Formula, Functional, Minimum bond length from adsorbed-species carbon to surface nickel [angstrom], Length of the longest C-N bond within the adsorbed species [angstrom], Longest C-C bond length in the adsorbate [angstrom], d_C–H of the adsorbed species [angstrom]
CH3C(C)NC adsorbate on Ni(111), rev-vdW-DF2, 1.88, 1.36, 1.49, 1.10